Simulation summary

* gas-phase dissociative ionization e⁻ + TeCl(NMe2) → Te(NMe2) + Cl⁺ + 2 e⁻: CCSD(T)//ωB97X-D3(BJ) (remark: not checked against measurements) minimum energy thermochemically required for the reaction at 0 K 15.64 eV
* a-SiO2 (4.1 OH/nm²), band of the umbrella of CH3 bonded to N (2 modes per cell) at the reacting site after the step O-H* + SiMe3(NMe2) → O-SiMe2(NMe2)* + CH4, 1.5 nm² cell: r2SCAN+rVV10 (remark: such values missed their lab check in r2SCAN+rVV10; one small patch, and a learned potential made the glass; noisy force constants; the product may have lower forms) ν̃_harm of the band's lowest-wavenumber component 1428 1/cm, upper end of the band's harmonic frequency range 1458 1/cm
* diamond cubic silicon, Ti substitutional (Ti_Si), net spin 0 μB at charge 0 and 1 μB at charge -1: HISS mass-weighted atomic displacement between the relaxed 0 and -1 charge states 0.63 amu^½ Å, maximum atomic displacement between charge states 0 and -1 0.02 Å
* gas-phase dissociation Se(OH)(OiPr) → Se(OiPr) + OH: PBE0-D3(BJ)//ωB97X-D3(BJ) (remark: not checked against measurements) BDE at 0 K 2.77 eV
* amorphous HfO2 surface with an OH density of 6.7 nm⁻², reaction Hf(NMe2)4 → HfC8H24N4(H)* (in which the surface's O-H bond parts, with what it took from the surface in brackets; Hf(NMe2)4 = tetrakis(dimethylamido)hafnium) at a full inhibitor layer of trichloro(propyl)silane (bound by Si(nPr)Cl3 + H* → SiC3H7Cl2* + HCl; 2.5 per nm²), less one molecule per cell,, 1.19 nm² cell: ωB97M-V//r2SCAN+rVV10 (remark: not checked against measurements; one patch of a glass that a learned potential made) saddle-point energy relative to the isolated reactants -0.87 eV, reaction barrier from the adsorbed state 0.25 eV, transition-state energy difference between the inhibited and uninhibited surfaces (inhibited − uninhibited, each at its best site) 1.77 eV
* single Nb atom adsorbed on Ru(0001), unreacted with the surface: DFT-PBEsol (remark: the same calculation in r2SCAN+rVV10 missed its lab check; the program warned about an electronic state) energy required to remove the adatom from the surface to vacuum as a free atom 7.65 eV
* Ta2C (tantalum hemicarbide) (#164), interstitial Al diffusion: PBEsol on r2SCAN geometries (remark: not checked against measurements) activation energy for migration within the (001) plane 3.65 eV, upper bound on the 3D migration barrier 4.50 eV, formation energy of the highest transition state for Al migration, referenced to bulk Al 8.77 eV
* Mo(110), with half a layer of O in threefold hollows (2×1), O atom (bonded to C, and to Mo of the surface) of intact adsorbed tricarbonyl(1,3-cyclohexadiene)ruthenium, coverage 0.89 per nm²: PBEsol ΔSCF on r2SCAN+rVV10 geometries (remark: not checked against measurements; at best metastable, as a reacted form is lower) core-level O 1s binding-energy shift (relative to O bonded to C in gaseous Ru(chd)(CO)3, after adding the adsorbate-free surface's work function) -2.63 eV
* the aqueous oxidation of the Si-H bond of SiH3-H by HO2⁻, 3 further explicit waters, etchant at 1 mol/L, multistep oxidation: ωB97M-V/SMD//B3LYP-D4 (remark: this method missed its lab check) Δ‡G at 25 °C (greatest increase from the reactants or any preceding local minimum) 82.4 kJ/mol, log₁₀(k_TST/s⁻¹) per bond (25 °C, [etchant] = 1 M) -1.6, log_10 of the per-bond second-order Eyring rate constant (M⁻¹ s⁻¹) at 25 °C in the dilute limit -1.6
* Ru(CO)4/RuAl(100) (Al termination, C2H5 precoverage 3.7 nm⁻²), 1.07 nm² cell: r2SCAN+rVV10//rev-vdW-DF2 (remark: the same calculation in rev-vdW-DF2 missed its lab check on clean surfaces; it may split as it lands) binding energy to the surface (negative if bound) -2.71 eV, weakening of adsorption relative to the clean surface (positive if weaker) 0.44 eV
* the aqueous cleavage of the Si-O bond of SiF3-OSiH3 (a cluster model of SiO2) by water (helped by HF), 3 further explicit waters, etchant at 1 mol/L, associative path: ωB97M-V/C-PCM//B3LYP-D4 (remark: this method missed its lab check; the change with temperature is unreliable) log₁₀(k_TST/s⁻¹) per bond (80 °C, [etchant] = 1 M) 3.2
* isolated neutral Co–Pt diatomic system, lowest electronic state found, the interaction energy over the bare nuclei's repulsion: scalar-relativistic r2SCAN (remark: not checked against measurements; r2SCAN's free Co atom has a configuration that isn't the lowest in CCSD(T); lacks spin-orbit coupling, which matters here) Coulomb screening factor for atoms 1 Å apart 0.00486, Coulomb screening factor for atoms 1.1 Å apart 0.00324, Coulomb screening factor for atoms 1.2 Å apart 0.00214, Coulomb screening factor for atoms 1.3 Å apart 0.00138, Coulomb screening factor for atoms 1.4 Å apart 0.000859, Coulomb screening factor for atoms 1.5 Å apart 0.000498
* cerium-doped ZrO2, antipolar orthorhombic phase (Pbca), dopant concentration 6.25% of cation sites, clamped to the polar phase's (111) plane at +3% biaxial strain, in its own lowest orientation, one quasi-random Zr30Ce2O64 cell: r2SCAN+rVV10 Bader charge of Ce (average) 2.42 e, Bader charge of Zr (average) 2.69 e, Bader charge of O (average) -1.34 e
* diamond (C), substitutional Mn dopant, q = +1, S = 2/2, without phonon–carrier scattering, n_def = 1×10²⁰ cm⁻³: r2SCAN + T-matrix and Boltzmann transport (remark: this method missed its lab check on dopants that give free carriers; leaves out scattering by the defect's spin or reorientation) lattice thermal conductivity κL at 200 K 956 W m-1 K-1, lattice thermal conductivity κL at 400 K 503 W m-1 K-1, lattice thermal conductivity κL at 600 K 431 W m-1 K-1
* HfAl2O5 (amorphous), one H2O molecule, at one cell's lowest site, centred 1.98 Å from the nearest atom of the undisturbed glass, closest contact H to O 1.50 Å, at rest: r2SCAN+rVV10 (remark: a learned potential made the glass; for the intact gas, which may also react with the glass) harmonic wavenumber ν̃ of the 7th highest guest mode in a rigid glass matrix 480 1/cm, harmonic wavenumber ν̃ of the 8th highest guest mode in a rigid glass matrix 370 1/cm, harmonic wavenumber ν̃ of the 9th highest guest mode in a rigid glass matrix 180 1/cm
* aqueous [Ru(C4H5NO4)(H2O)3]⁺, octahedral, doublet, ligand bound by 1 amine N and 2 carboxyl O; ligand, in any protonation state: iminodiacetate: ωB97M-V/SMD//B3LYP-D4 with no outer waters IAO charge on Ru 1.31 e, intrinsic atomic orbital charge on the iminodiacetate ligand -0.91 e, average IAO charge per water ligand 0.20 e, most positive H atomic charge (IAO) 0.450 e, electron spin population at the ruthenium centre 0.91
* SiH2I2* → SiHI2* + H* on the Si-terminated NbSi2(10-12) surface: harmonic transition-state theory on rev-vdW-DF2 (remark: this method missed its lab check on barriers; an adsorbate has partly split; it probably has a faster way to split; no saddle, as the path falls straight to the products; further bonds break past the saddle) log10 of the forward rate constant in s⁻¹ at 200 °C 11.6, log10 of the forward rate constant in s⁻¹ at 300 °C 11.9, log10 of the forward rate constant in s⁻¹ at 400 °C 12.1
* isolated neutral C–Ba diatomic system, lowest electronic state found, classical scattering by the repulsive part of the potential, Ba striking C at rest, by laboratory energy: scalar-relativistic r2SCAN (remark: not checked against measurements) nuclear stopping cross section at 1243 eV 553 eV Å², nuclear stopping cross section at 3730 eV 952 eV Å², nuclear stopping cross section at 12433 eV 1480 eV Å², nuclear stopping cross section at 37300 eV 1940 eV Å²
* bare monoclinic ZrO2(-111), Xe atom (bonded to Zr of the surface) of reacted XeF2 (split into Xe (on Zr) and 2 × F (on Zr)), coverage 0.75 per nm²: r2SCAN ΔSCF on r2SCAN+rVV10 geometries (remark: its lab check passed, but had no case like this; other products may be lower) Xe 3d5/2 XPS binding energy referred to the vacuum level of the surface before adsorption and calibrated to a single measured peak 675.72 eV
* a-InGaZnO4, O atom (bonded to 1 In and 3 Ga; 2.63 Å from the defect) at an O vacancy (charge +2; the missing O was bonded to 1 In, 1 Ga and 1 Zn; nearest metals Ga at 2.1 Å, Zn at 2.1 Å, In at 2.5 Å, Ga at 3.0 Å and Zn at 3.4 Å): HSE06 on r2SCAN geometries (remark: such values missed their lab check; a learned potential made the glass) ¹⁷O quadrupolar coupling constant C_Q -2.88 MHz
* bromellite (beryllium oxide), F interstitial defect (F_i), in the lowest form on its migration path: DFT-HSE06 (remark: a rival form or path lies close; not checked against measurements) lowest principal value of the defect elastic dipole, q = -1, Fermi energy at the valence-band maximum (expansion positive) 17.2 eV, P2 (principal elastic dipole components ordered P1 ≤ P2 ≤ P3, positive = expansive), q = -1, EF = E_VBM 19.8 eV, highest elastic dipole principal value for the defect with charge -1, Fermi level at the top of the valence band (expansion positive) 19.8 eV
* Ga2O3 (C2/m), β-gallia-type structure, axes b < c < a, β = 104°, in tension along [100], other stresses relaxed: DFT-r2SCAN true tensile stress σ at ε = 1% 1.55 GPa, true tensile stress σ at ε = 2.5% 3.81 GPa, true tensile stress σ at ε = 5% 7.37 GPa, true tensile stress σ at ε = 7.5% 10.5 GPa, true tensile stress σ at ε = 8.8% 11.5 GPa, true tensile stress σ at ε = 10% 12.1 GPa
* isolated neutral S–Rh diatomic system, lowest electronic state found: scalar-relativistic r2SCAN energy separation of the two lowest-lying electronic configurations found at an internuclear distance of 2 Å 0.21 eV
* ZrCl4(CO) → ZrCl4 + CO (gas phase): ωB97M-V//ωB97X-D3(BJ) (remark: not checked against measurements) BDE at 0 K 0.23 eV